DFT results

CoAg₂Cu(100) slab in Ama2, 6.5 Å film by PBEsol => magnetic moment per atom 0.39 μ_B/atom
Cu2ScGaO4 in P-3m1, Ti substituting for Ga, 1 in 4 by PBE => lattice parameter a 3.159 angstrom, c-axis length 11.50 angstrom, ⟨d⟩ from the doped site to its 6 NNs 2.079 angstrom, relative change in mean atomic volume 1.014 %
Ta3CN2 in R32, Bi substituting for Ta, 1 in 12 by r2SCAN+SOC => near-Fermi-level density of states (DOS, window half-width ≈ 0.4 eV) 0.270 states/eV per atom
Cr2MoSi in Ama2 by PBEsol (remark: doubtful: it includes the strain energy of another functional's geometry) => energy relative to the composition-weighted average of Cr₃Si and Mo₃Si in their Pm3̄n forms 51.87 meV per atom
α-vanadium(V) oxide(010) slab, 11.6 Å film by PBEsol => surface energy σ 0.70 J/m²
hcp zinc(101̄0) slab, 11.4 Å film by PBE => calculated E_gap 0.00 eV [lab value: bulk Zn (P63/mmc): band gap = 0 eV (a metal, no gap)]
ordered Hf₀.₂₅Zr₀.₇₅N in Pm3̄m, Nb-for-Hf substitution, 1 in 4 by r2SCAN => near-Fermi-level density of states (DOS, window half-width ≈ 0.4 eV) 0.291 states/eV per atom
CaCdAsBr in P6̄m2 by PBEsol => calculated E_gap 0.00 eV
CdZnIn₄O₈ in F4̄3m, neutral O interstitial, 28-atom cell by HSE06@PBE (remark: doubtful) => calculated maximum bandgap in the neighbourhood of the Fermi energy 1.986 eV
antimony sulfide in R3̄m, 2D slab, 2 layers by LDA => calculated minimum direct band gap 0.415 eV [lab value: bulk Sb2S3 (Pnma): smallest direct gap = 1.72 eV (single crystal, direct, optical absorption)]
WMoGeSi3 in P4mm, neutral Si-on-Ge antisite, 24-atom cell, from the pure elements by MACE-MPA-0 (machine-learned potential) => defect formation enthalpy ΔH_f -0.62 eV
HfSiO4 in F-43m by PBE0 => calculated maximum bandgap in the neighbourhood of the Fermi energy 7.063 eV, calculated energy separation between the highest filled and lowest empty states 7.063 eV [lab value: HfSiO4 (amorphous): band gap = 6.0 eV]